Crystal & Symmetry & Case & Theory & Remark & Result \\
\hline
Cu2NF & I4_1/amd & - & r2SCAN & - & cell volume per atom 10.3 Å^3/atom \\
ordered Ba0.5Sr0.5Ga & P2/m & P-1 configuration, 56% heteroatomic pairs & PET-MAD-S 1.6 (machine-learned potential) & doubtful: the cells may differ in a second way, such as a distortion that only some of them made, so their differences needn't come from the stated change & cell volume per atom 36.4 Å^3/atom \\
ordered Sc3Te0.5Se0.5 & Amm2 & biaxial ε∥ = +3%, (001) plane & PBEsol & - & total energy per atom referenced to zero strain 17.99 meV atom⁻¹; average in-plane stress (tensile positive) 4.133 GPa \\
Ga4Al3As7 & R3 & 4 GPa & SOGGA & - & me* 0.32 mₑ \\
RbMgCrCl6 & P312 & - & r2SCAN & - & E_form -1.90 eV per atom \\
C10H10I2CdN6O2 & P-1 & - & LDA & doubtful: it includes the strain energy of another functional's geometry & E_form -0.36 eV per atom \\
Ta3NbFe4Co4Ga4 & P-43m & -1.5% biaxial strain in the (111) plane & PBEsol & doubtful & total energy per atom referenced to zero strain 8.260 meV atom⁻¹ \\
Au8Ag2InGa & P2/m & - & PBEsol & - & density of states within about 0.4 eV of the Fermi energy 0.302 states/eV per atom; relative energy vs. C2/m ordering -1.247 meV atom⁻¹ \\
RuPt3 & Pm-3m & - & r2SCAN & - & C44 138.1 GPa; Poisson's ratio (Hill) 0.329; polycrystalline longitudinal elastic wave velocity vl 4.776 km s⁻¹; transverse elastic wave velocity in the polycrystal 2.412 km s⁻¹; θD from the mean sound velocity 327.3 K \\
TlYbO2 & R-3m & - & MACE-MPA-0 (machine-learned potential) & doubtful: it relaxed to a cell whose proportions differ from the given one's by over 8% & cell volume per atom 14.9 Å^3/atom \\
GaAl2C & P63/mmc & - & AM05 & - & density of states within about 0.2 eV of the Fermi energy 0.227 states/eV per atom \\
C5H6N2O5 & P-1 & biaxial ε∥ = +2.4%, (001) plane & HSE06+D3(BJ) & - & theoretical energy band gap 3.64 eV \\
LuNbN2 & P6_3/mmc & - & PBEsol & - & bulk modulus B0 265 GPa \\
Zr2IrCo & R-3m & - & PBEsol+DMFT & - & largest long-lived d-shell local moment in the paramagnetic state 0.707 μB; largest instantaneous d-electron local moment 1.523 μB; quasiparticle mass enhancement factor m*/mb 1.689 \\
Nb3Ta2Mo2 & R-3m & - & PBEsol & - & bulk modulus B0 215 GPa \\
FeRh4ZnSn2 & P4/mmm & - & HSE12 & not the ground state & total magnetic moment per atom 0.53 μ_B/atom \\
Cr4AgHgSe8 & F-43m & - & optPBE-vdW & - & theoretical energy band gap 0.00 eV \\
Pb4Cd2TeSSe4 & C2 & +1.6% biaxial strain in the (100) plane & GW (G0W0 from r2SCAN) & - & theoretical energy band gap 0.92 eV \\
phosphorus trifluoride (PF3) & Ama2 & - & HSE06+D3 & - & strong-absorption onset (α = 10 μm⁻¹) 7.560 eV; 589 nm reflectivity 2.469 %; index of refraction at 589 nm 1.373; extinction coefficient at 589 nm 0.000; index of refraction at 193 nm 1.550; extinction coefficient at 193 nm 0.000 \\
Ti3InN & Pm-3m & -2.4% biaxial strain in the (111) plane & mBEEF & - & total energy per atom referenced to zero strain 5.478 meV atom⁻¹; average in-plane stress (tensile positive) -3.688 GPa \\
Mg3MnO4 & Pmmm & biaxial ε∥ = -0.8%, (010) plane & LDA & - & highest spin magnetic moment among all atomic sites 4.065 μB; MCA energy (positive for easy-axis anisotropy) 0.004 meV atom⁻¹; Ku 0.066 MJ/m³; mL (most magnetic element) 0.002 μB; total energy per atom referenced to zero strain 1.228 meV atom⁻¹; average in-plane stress (tensile positive) -2.698 GPa \\
Ca8Co & Fm-3m & uniaxially strained by -0.75% along [110] & HSE12s & doubtful & density of states within about 0.2 eV of the Fermi energy 0.613 states/eV per atom \\
Sr2CrNbO6 & C2/m & AFM, alternating (110) planes & HSE06 & - & highest spin magnetic moment among all atomic sites 2.773 μB \\
SnSi5C6 & P-4m2 & - & r2SCAN & - & E_form -0.11 eV per atom \\
ordered Cd0.2Zn0.8O & Immm & - & BEEF-vdW & doubtful & hole eff. mass (directional harmonic avg.) 1.059 mₑ \\
C4H4O2 & P2_1 & - & rVV10 & - & me* 1.85 mₑ \\
Pt2NiGa & P4/mmm & - & PBEsol & without LO-TO splitting & highest-frequency Γ mode without LO–TO splitting 234 cm⁻¹ \\
Ca3YNP2 & Immm & - & MACE-MPA-0+D3(BJ) (machine-learned potential) & - & lowest Γ-point phonon frequency excluding acoustic modes (imaginary reported as negative) 72.24 cm⁻¹ \\
Na2NiCrF7 & Imma & - & r2SCAN & doubtful & hole eff. mass (directional harmonic avg.) 6.866 mₑ \\
TlUF6 & R-3 & - & SOGGA & - & cell volume per atom 17.3 Å^3/atom \\
Lu4AsTe3 & Cmmm & - & r2SCAN & - & density of states within about 0.2 eV of the Fermi energy 0.360 states/eV per atom \\
Ag3BiSe4 & Pmn2_1 & - & HSE06 & doubtful: it includes the strain energy of another functional's geometry & total energy with respect to the Pc structure -69.19 meV atom⁻¹ \\